First-principles data

The reaction Zr-O + H2O → Zr-OH + H-O of one molecule with one Zr-O bond in amorphous-phase ZrSiO4 (at one 2.02 Å bond picked for a low product, with the attacked Zr bonded to 6 O, and the leaving O to 3 Zr at angles of 92° and 159° to the bond, in the product) was studied in r2SCAN+rVV10 (remark: a learned potential made the glass; other bonds change too; the attacked bond doesn't fully break), where its net Bader charge of the zirconium atom under attack equals 2.77 e, its leaving O Bader charge equals -1.31 e, its net atomic charge of the molecule's O from Bader analysis equals -1.31 e and its Bader effective charge of the H atom that undergoes transfer equals 0.64 e.
Within r2SCAN+rVV10, the reaction Zr-O + HCl → Zr-Cl + H-O of one molecule with one Zr-O bond in amorphous ZrO2 (at one 2 Å bond picked for a low transition state, with the attacked Zr bonded to 6 O, and the leaving O to 2 Zr at an angle of 146° to the bond, in the product) (remark: a learned potential made the glass; other bonds change too; the molecule falls apart with next to no barrier; the attacked bond doesn't fully break) is found to have a net Bader charge of the zirconium atom under attack of 2.62 e, a leaving O Bader charge of -1.36 e, a net atomic charge of the molecule's Cl from Bader analysis of -0.69 e and a Bader effective charge of the H atom that undergoes transfer of 0.64 e.
The reaction Zr-O + H2O → Zr-OH + H-O of one molecule with one Zr-O bond in amorphous Zr2Al2O7 (at one 2.28 Å bond picked as typical, with the attacked Zr bonded to 8 O, and the leaving O to 2 Al and 2 Zr at angles of 99°, 102° and 135° to the bond, in the product) was studied in r2SCAN+rVV10 (remark: a learned potential made the glass; other bonds change too; the attacked bond doesn't fully break), where its net Bader charge of the zirconium atom under attack equals 2.66 e, its leaving O Bader charge equals -1.44 e, its net atomic charge of the molecule's O from Bader analysis equals -1.36 e and its Bader effective charge of the H atom that undergoes transfer equals 0.62 e.